Calculated properties

When the (001) facet of monoclinic Ga8O11F2 (C2/m) is calculated with r2SCAN+rVV10, the semilocal EA is 4.13 eV and the ionization potential (semilocal DFT) is 5.17 eV.
When the (101) surface of LiCuSiS3 (P42/mnm) is calculated with r2SCAN+rVV10, the semilocal EA is 3.21 eV and the ionization potential (semilocal DFT) is 5.32 eV.
We ran r2SCAN+rVV10 on the (201) surface of VSbO5 (P212121) and found that its semilocal EA is 6.72 eV and its ionization potential (semilocal DFT) is 9.47 eV.
When the (0001) surface of Ga2S3 (R-3m) is calculated with r2SCAN+rVV10 (remark: the crystal distorts in a learned potential), the semilocal EA is 6.23 eV and the ionization potential (semilocal DFT) is 6.74 eV.
We ran r2SCAN+rVV10 on the (010) facet of orthorhombic SiAsS (P2221) and found that its semilocal EA is 3.65 eV and its ionization potential (semilocal DFT) is 5.92 eV.
When the (001) surface of SrCa(O2)2 (C2/m) is calculated with DFT-r2SCAN (remark: from the mean of two faces 0.5 eV apart), the semilocal EA is 1.41 eV and the ionization potential (semilocal DFT) is 4.95 eV.
When the (11-24) facet of trigonal Rb4Y2CdHfO8 (P312) is calculated with r2SCAN+rVV10 (remark: about 0.5 eV less on a face of like energy; a learned potential puts a cut that couldn't be used 0.16 J/m² lower), the semilocal EA is 0.98 eV and the ionization potential (semilocal DFT) is 4.73 eV.
When the (0001) facet of trigonal Bi2Ge2S5 (P-3m1) is calculated with r2SCAN+rVV10 (remark: the crystal distorts in a learned potential), the semilocal EA is 5.03 eV and the ionization potential (semilocal DFT) is 5.74 eV.
When the (110) facet of cadmium(II) telluride is calculated with r2SCAN+rVV10, the semilocal EA is 4.33 eV and the ionization potential (semilocal DFT) is 5.51 eV. When it is measured, the ionisation energy is 5.78 eV ((110) face, photothreshold). When CdTe (F-43m) is measured, the electron affinity is 4.28 eV (p-type).
We ran DFT-r2SCAN on the (10-10) facet of rhombohedral lanthanum lutetium oxide (R3c) (remark: a learned potential puts a cut that couldn't be used 0.26 J/m² lower) and found that its semilocal EA is 0.24 eV and its ionization potential (semilocal DFT) is 4.89 eV.
When the (001) facet of monoclinic CaHg3Cd3O6(OH)Cl (C2/m) is calculated with r2SCAN+rVV10 (remark: the crystal distorts in a learned potential), the semilocal EA is 6.75 eV and the ionization potential (semilocal DFT) is 7.95 eV.
We ran r2SCAN+rVV10 on the (100) facet of monoclinic SbAsO5 (C2) and found that its semilocal EA is 6.56 eV and its ionization potential (semilocal DFT) is 7.93 eV.
We ran r2SCAN+rVV10 on the (0001) facet of hexagonal polycarbon monofluoride (P63mc) and found that its semilocal EA is 4.62 eV and its ionization potential (semilocal DFT) is 7.95 eV.
We ran r2SCAN+rVV10 on the (110) surface of VTe4 (P4/mcc) and found that its semilocal EA is 4.29 eV and its ionization potential (semilocal DFT) is 4.54 eV.
When the (001) facet of tetragonal magnesium dicarbide (P42/mnm) is calculated with r2SCAN+rVV10 (remark: the crystal distorts in a learned potential), the semilocal EA is 3.80 eV and the ionization potential (semilocal DFT) is 6.63 eV.
When the (001) facet of triclinic RuVO2F6 (P1) is calculated with r2SCAN+rVV10, the semilocal EA is 8.24 eV and the ionization potential (semilocal DFT) is 9.32 eV.